Computed values

Task: estimate the DFT-r2SCAN result for V3O4 (P2/c).
Answer: volumetric strain ΔV/V_0 due to filling with Li 1.1 %, average Li intercalation voltage 2.03 V, average binding energy E_b of Li inserted into the lattice voids 2.03 eV, lithium uptake in atoms per formula unit 0.5 and energy of the Li-filled structure relative to competing phases 18 meV per atom